Calculated properties

| Crystal | Symmetry | Case | Theory | Remark | Result | experiment |
|---|---|---|---|---|---|---|
| LaZn4 | Cmcm, orthorhombic | (110)-oriented surface, 21.3 Å thin film | GGA-PBEsol | - | surface energy 1.09 J/m² | - |
| alpha-CsReO4 | I41/amd | - | GGA-PBEsol | - | volume 21.3 Å³ per atom | - |
| Ru3CoAl4 | P4/mmm, tetragonal | - | r2SCAN+SOC | - | density of states within about 0.4 eV of the Fermi level 0.644 states/eV per atom | - |
| Cd3STe2 | P3m1, trigonal | (11-20)-oriented surface, 4.4 Å thin film | GGA-PBEsol | - | ionization potential 5.56 eV | - |
| CaMo6S8 | R-3 | Cl substituting for S (next to 1 Ca and 3 Mo), 1 in 16 | r2SCAN meta-GGA | - | substitution energy -0.39 eV | - |
| Sc2CrC2 | C2/m | (001) surface, 5.5 Å film | r2SCAN meta-GGA | - | work function 2.99 eV | - |
| Co4Pt3 | I4/mmm | (101) surface, 7.9 Å film | r2SCAN meta-GGA | - | work function 4.83 eV | - |
| MnNi2Zn | Fm-3m, cubic | (110)-oriented surface, 8.0 Å thin film | GGA-PBEsol | - | net moment 1.08 μB per atom | - |
| RhBiS2 | R-3m, rhombohedral | - | r2SCAN meta-GGA | - | density of states within about 0.4 eV of the Fermi level 0.190 states/eV per atom | - |
| MoNi6Al | P4/mmm, tetragonal | neutral Mo vacancy (V(Mo)), 32-atom supercell, referenced to the pure elements | BEEF-vdW | doubtful: it includes the strain energy of another functional's geometry | defect formation energy 0.33 eV | - |
| IrPb | Cmcm, orthorhombic | - | GGA-PBEsol | - | density of states within about 0.4 eV of the Fermi level 0.598 states/eV per atom | - |
| NbW4S10 | Cm, monoclinic | neutral S vacancy (V(S)) (site 3 of 10), supercell size: 30 atoms | r2SCAN+D3(BJ)+SOC | - | density of states within about 0.4 eV of the Fermi level 0.237 states/eV per atom | - |
| Ti4Au4Al3In | Imm2, orthorhombic | - | HSE06 hybrid DFT | - | energy of mixing from TiAuAl and TiAuIn in the P63/mmc structure 9.168 meV/atom | - |
| AgCo4MnTe2Se6 | R3m, rhombohedral | - | MACE-MPA-0 (machine-learned potential) | - | bulk modulus 80 GPa | - |
| Ag2VAsO6 | P-1, triclinic | Ge incorporated on the As sublattice (Ge(As)), 1 in every 4 substituted | r2SCAN meta-GGA | - | net spin moment of the cell 1 μB; largest spin moment on one atom 0.159 μB | - |
| Ca3Cu2O4Br2 | I4/mmm, tetragonal | 2D sheet, 2-layer slab | PBEsol+DMFT | - | largest lasting moment of a d shell in the paramagnet 0.440 μB; largest instantaneous moment of a d shell 0.910 μB; mass enhancement of the quasiparticles 3.083 | - |
| Zn4S2SeTe | Pmm2, orthorhombic | neutral antisite Se on the Te sublattice (Se(Te)), supercell size: 32 atoms | DFT-LDA | - | calculated widest gap near the Fermi level 0.912 eV; calculated gap between filled and empty levels 0.912 eV | - |
| YHf2N3 | P-3m1 | (11-20) surface, 6.5 Å film | r2SCAN meta-GGA | - | mean distance to the nearest neighbour 2.118 Å; distance between the film's outermost nuclei 5.664 Å; shortest distance between two atoms 2.030 Å | - |
| silicon monophosphide | R3m, rhombohedral | 2D sheet, 1-layer-thick film | HSE12 | - | electron affinity 4.18 eV | - |
| Nb4Ir5Zn | P4/mmm | - | r2SCAN meta-GGA | - | volume 15.4 Å³ per atom | - |
| NiAs-type scandium monotelluride | - | Pb incorporated on the Sc sublattice (Pb(Sc)), 1 in every 24 substituted | r2SCAN meta-GGA | - | lattice constant a 4.177 Å; lattice constant c 6.916 Å; mean distance from the doped site to its 6 nearest neighbours 3.122 Å; change in volume per atom 1.660 % | - |
| SrTcO3 | Imma, orthorhombic | neutral Sr vacancy (V(Sr)), 30-atom supercell, referenced to the pure elements | HSE06 hybrid DFT | doubtful: it includes the strain energy of another functional's geometry | defect formation energy 4.52 eV | - |
| Hf3Pd5 | P4/mmm, tetragonal | - | GGA-PBEsol | - | volume 16.8 Å³ per atom | - |
| Sc4AgCu | P4/mmm, tetragonal | Pt incorporated on the Cu sublattice (Pt(Cu)), 1 in every 4 substituted | MACE-MPA-0 (machine-learned potential) | - | substitution energy -2.00 eV | - |
| WO3 | Pm-3m | - | r2SCAN meta-GGA | - | calculated widest gap near the Fermi level 0.939 eV; calculated gap between filled and empty levels 0.939 eV | WO3 (γ, monoclinic I): band gap 2.6 eV (298 K) |
| LaNiSiN | P4/nmm, tetragonal | (100)-oriented surface, 9.5 Å thin film | r2SCAN meta-GGA | - | surface energy 1.62 J/m² | - |
| Y3Cu7Zn2 | C2/m, monoclinic | Sc incorporated on the Y sublattice (Sc(Y)) (16-fold site), 1 in every 9 substituted | HSE06 hybrid DFT | doubtful: it includes the strain energy of another functional's geometry | substitution energy -0.06 eV | - |
| Pd2Au3In2 | C2/m, monoclinic | (100)-oriented surface, 8.6 Å thin film | MACE-MPA-0 (machine-learned potential) | - | surface energy 1.00 J/m² | - |
| Tl2PdCl3Br | Amm2 | Te substituting for Br, 1 in 4 | HSE06 hybrid DFT | doubtful: it includes the strain energy of another functional's geometry | substitution energy 1.90 eV | - |
| Mn2Fe4Pt3Ni3 | P4mm, tetragonal | - | GGA-PBEsol | - | elastic constant C13 163.9 GPa; elastic constant C33 293.8 GPa; elastic constant C44 121.6 GPa; Poisson's ratio (Hill average) 0.296 | - |
| Hf6NiSe2 | P-62m, hexagonal | (10-10)-oriented surface, 12.7 Å thin film | r2SCAN meta-GGA | - | density of states within about 0.2 eV of the Fermi level 0.793 states/eV per atom | - |
| Ni7Cu2 | P-62m, hexagonal | (10-10)-oriented surface, 11.7 Å thin film | GGA-PBEsol | - | net moment 0.45 μB per atom | - |